HSE06 hybrid DFT run on HfO2/SiO2 on Si(001) (model 2), O atom (bonded to 2 Si at 1.64 to 1.65 Å with an angle of 152°; 1.6 Å from the defect's centre; 0.1 Å into the Si from the Si/SiO2 interface at the channel's lower face) at a Si dangling bond (backed by two Si and one O) (charge 0; spin moment 1 μB; 0.6 Å into the Si from the Si/SiO2 interface at the channel's lower face) in a stack (remark: one small model of the interface) finished: ground-state intrinsic atomic orbital charge q_IAO of O = -0.89 e
transition-state theory on optB88-vdW//r2SCAN+rVV10 run on amorphous Si3N4 with 4.3 NH2 and 4.3 NH per nm², thiophene adsorbed, 1.16 nm² cell (remark: not checked against measurements; one patch of a glass that a learned potential made; the slab has a lower form) finished: Arrhenius activation energy of molecular desorption at 250 °C = 0.51 eV, base-10 logarithm of the rate constant for desorption of the intact molecule in s⁻¹ at 150 °C = 9.6, base-10 logarithm of the rate constant for desorption of the intact molecule in s⁻¹ at 250 °C = 10.8, base-10 logarithm of the rate constant for desorption of the intact molecule in s⁻¹ at 350 °C = 11.5, base-10 logarithm of the rate constant for desorption of the intact molecule in s⁻¹ at 450 °C = 12.1
DFT-LDA run on wz-ZnO with Hf and compensating vacancies on 2.08% and 2.08% of the cation lattice sites, respectively, stress-free, one quasi-random Zn46HfO48 cell, single domain (remark: not checked against measurements) finished: e33 piezoelectric coefficient = 1.51 C/m2, e31 piezoelectric coefficient = -0.58 C/m2, e15 piezoelectric coefficient = -0.49 C/m2, e31,f = -1.41 C/m2
rev-vdW-DF2 run on hydroxylated monoclinic HfO2(-111) slab carrying 2.3 bridging and 2.3 terminal OH groups per square nanometer, band of the O-H stretch of hydrogen-bonded OH bonded to two Hf (one mode per cell) at the reacting site before the step O-H* + ZnEt2 → O-ZnEt* + C2H6, 1.3 nm² cell (remark: such values missed their lab check in r2SCAN+rVV10) finished: harmonic frequency ω = 2950 1/cm
transition-state theory on HSE06-D3(BJ)//r2SCAN+rVV10 run on amorphous Al2O3 with 7.2 OH per 100 Å² of surface, reaction Mo(CO)6 → Mo(CO)5* + CO at a full inhibitor layer of benzotriazole (bound by benzotriazole + OH* → C6H4N3* + H2O; 3.6 per nm²), 1.11 nm² cell, gas at 10 Pa (remark: not checked against measurements; from a constrained structure, not a true saddle; one patch of a glass that a learned potential made; the slab has a lower form; with estimated vibrations) finished: log10 of the first-order rate constant for reaction of the adsorbed species, in s⁻¹, at 250 °C = -48.6
r2SCAN meta-GGA run on amorphous InGaZnO4 (cooled at 3 K/ps), O atom (bonded to 1 In, 1 Ga and 1 Zn; 3.24 Å from the defect) at interstitial H (charge +1; as a hydroxyl; nearest metals In at 2.3 Å, Zn at 2.4 Å, Zn at 2.4 Å, Ga at 2.7 Å and In at 2.8 Å) (remark: not checked against measurements; a learned potential made the glass; includes a lasting rearrangement of the glass; without the cell's charged background, about 0.2 eV higher per unit of positive charge; with the core hole its sign may differ) finished: initial-state contribution to the O 1s binding energy shift from the average over O atoms in the defect-free film = 0.12 eV, O 1s binding energy shift in the initial-state approximation, relative to the same atom without the defect = -0.06 eV
RPBE on r2SCAN+rVV10 geometries run on a shorted capacitor of wurtzite AlN (0001) between Ni-ended NiSi2(001) electrodes, 8 cation planes thick, fluorite-type NiSi2 strained to fit the film, abrupt single-domain model (remark: the same calculation in HSE06 missed its lab check; an electrode reconstructed) finished: EC − EF at the interface that the polarisation points away from = 2.52 eV, Schottky barrier for electrons ΦBn (P toward the contact) = 1.84 eV, hole Schottky barrier height with polarization pointing away from the interface = 1.79 eV, hole barrier Φh at the interface with positive bound polarization charge = 2.48 eV
DD-PBE0 on HSE06 geometries run on low quartz (SiO2), point defect Fe_i, charge +1, spin 3/2, about C2 symmetry, nucleus: Si with 4 O at 1.60 to 1.65 Å, 2.94 Å from the atom with the most spin, mean of 2 alike finished: spin density integrated over the atom's Voronoi cell = -0.003 electrons
B3LYP-D4/C-PCM run on TS1 for Ge–O bond cleavage in Ge(OH)3-OGeH3 (GeO2 cluster model) by aqueous HF2⁻, 3 further explicit waters, etchant at 1 mol/L, associative path; at this point: Ge-F forms finished: Ge–O(leaving group) distance = 1.774 Å, magnitude of the imaginary vibrational frequency = 118 1/cm, forming Ge–F bond distance = 2.371 Å, forming bond–leaving group bond angle = 81 degrees
PBEsol on HSE06 geometries run on 4H-SiC, point defect B_C, 4H polytype, charge 0, spin 1/2, on the quasi-cubic site of C, about C1 symmetry, nucleus: Si with 3 C at 1.89 to 1.90 Å and 1 B at 1.92 Å, 1.92 Å from the atom with the most spin, mean of 2 alike finished: spin density integrated over the atom's Voronoi cell = 0.005 electrons
HSE06 hybrid DFT run on interstitial H in amorphous In-Ga-Zn oxide (In:Ga:Zn = 5:1:6), mean over 5 sites with 3 In around the hydroxyl's O (remark: a learned potential made the glass; not checked against measurements) finished: lowest single-hop barrier for proton transfer to another O, charge +1 = 0.45 eV
optB88-vdW//rev-vdW-DF2 run on reaction Ru(C6H6)(chd)* → Ru(cyclo[CCHCHCHCHCH])(chd)* + H* on Ru(10-15), chd: 1,3-cyclohexadiene (remark: the same calculation in rev-vdW-DF2 missed its lab check) finished: transition-state energy relative to the adsorbed reactant = 0.28 eV, ETS relative to the gas-phase reactant = -3.51 eV
DFT-LDA run on polar orthorhombic (Pca21) HfO2 with Bi on 12.5% of the cation sites and compensating vacancies on 3.12% of the O sites, stress-free, one quasi-random Hf28Bi4O62 cell, uniform polarization reversal with oxygen crossing the cation planes, through Pbcm (remark: not checked against measurements) finished: ferroelectric switching barrier = 164.8 meV per formula unit, energy offset of the reversed-polarization state from the starting state, without dopant migration = 25.3 meV per formula unit, c-axis spontaneous polarization, half the polarization change on switching = 71.0 μC/cm2
r2SCAN+rVV10 run on bare Si(100), with buckled dimers (p(2×2)), band of the rock of CH3 bonded to N (mixed with the rock of CH3 bonded to C; the lower in wavenumber of 2 such; 7 modes per cell) at the reacting site after the step Hf(NEtMe)4 → Hf(NEtMe)3* + NEtMe*, 1.2 nm² cell (remark: the product may have lower forms) finished: harmonic vibrational frequency (intensity-weighted average) = 1127 1/cm, harmonic frequency with H replaced by D = 940 1/cm
transition-state theory on r2SCAN+rVV10 run on clean (110) surface of molybdenum, MoO2Cl2 adsorbed on a full inhibitor layer of HCOOH (bound by HCOOH → CHO2* + ½ H2; 7.2 per nm²), 1.54 nm² cell (remark: not checked against measurements; the adsorbed precursor is ionized, so this holds only at about one per cell; with estimated vibrations) finished: Arrhenius activation energy of molecular desorption at 400 °C = 0.61 eV, log10 A (s⁻¹), molecular desorption, 400 °C = 16.4, base-10 logarithm of the rate constant for desorption of the intact molecule in s⁻¹ at 250 °C = 10.5, base-10 logarithm of the rate constant for desorption of the intact molecule in s⁻¹ at 400 °C = 11.9, base-10 logarithm of the rate constant for desorption of the intact molecule in s⁻¹ at 550 °C = 12.7
rev-vdW-DF2//r2SCAN+rVV10 run on amorphous Si2N2O with 1.7 NH2, 3.4 OH and 3.4 NH per nm², reaction N-H* + MoF6 → N-MoF5* + HF, 1.18 nm² cell (remark: r2SCAN+rVV10 missed its lab check on barriers; includes a surface proton's move; its edge-sharing tetrahedra may be unusually reactive; one patch of a glass that a learned potential made; the slab has a lower form) finished: ETS − EIS, with the adsorbed state as initial state (IS) = 1.08 eV
r2SCAN meta-GGA run on crystalline InP (F-43m) containing 6.25 Ge_P impurities per hundred P sites (1.2×10²¹ cm⁻³), periodic array of neutral dopants, at the undoped r2SCAN+rVV10 lattice (remark: not checked against measurements) finished: SOC-induced change in E_VBM − EF (undoped host, rigid-band approximation, same hole concentration) = 0.029 eV
r2SCAN+rVV10 run on polar orthorhombic (Pca21) Hf0.5Zr0.5O2 with Ga on 18.8% of the cation sites and compensating vacancies on 4.69% of the O sites, stress-free, one quasi-random Hf13Zr13Ga6O61 cell, lowest unconstrained path found for polarization reversal in 32 formula units finished: volume per cation site at the transition state = 32.71 Å^3, calculated Eg (at the transition state) = 3.8 eV
r2SCAN meta-GGA run on extra Ca atom in organosilicate low-k glass (SiCOH) with one methyl group bonded to each Si, charge +1, mean over cells' lowest sites (remark: this method missed its lab check; the glass is a bond-switching model) finished: distance from Ca to its nearest neighbor = 2.30 Å
RPBE run on the Σ9 (11 11 -1)/(-1-11)[1-10] asymmetric tilt grain boundary in fcc Rh (remark: the same calculation in r2SCAN missed its lab check) finished: EGB = 1.180 J m⁻²
HSE06 hybrid DFT run on interstitial H in the stack W(110)/amorphous HfO2/W(110), with 6.2 additional O/nm², 3.8 Å inside the electrode from interface 1, 8.8×10¹³ per cm² (remark: one site in one model) finished: Bader effective charge of the H atom (negative = electrons gained) = -0.57 e
transition-state theory on r2SCAN-D4//PBE0-D3(BJ) run on gas-phase reaction HfCp2Me2 + NH3 → HfCpMe2(NH2) + CpH (remark: not checked against measurements; the barrier from the reactants' complex may be much higher) finished: lg(k′/s⁻¹) at 200 °C and 100 Pa coreactant partial pressure, pseudo-first-order = -10.8, lg(k′/s⁻¹) at 300 °C and 100 Pa coreactant partial pressure, pseudo-first-order = -8.4, lg(k′/s⁻¹) at 400 °C and 100 Pa coreactant partial pressure, pseudo-first-order = -6.7
ωB97M-V//ωB97X-D3(BJ) run on gas-phase reaction WCl5 + HOSiH2OSiH2OH → W(OSiH2OSiH2OH)Cl4 + HCl, path: proton relay through the neighboring OH; second reactant: a molecular model of a pair of neighbouring silanols; surface modeled: silica finished: κ_Eck at 100 °C for the highest-lying TS = 1, κ_Eck at 200 °C for the highest-lying TS = 1, κ_Eck at 300 °C for the highest-lying TS = 1, κ_Eck at 400 °C for the highest-lying TS = 1
HISS run on β-Ga2O3 (C2/m), Ag on Ga's site, on the Ga site with 6 O neighbours at a mean 2.00 Å, net spin 1 μB at charge +1 and 2 μB at charge 0 (remark: this method missed its lab check) finished: donor level (+1/0) above Ev = 1.36 eV, donor level (+1/0) below Ec = 4.03 eV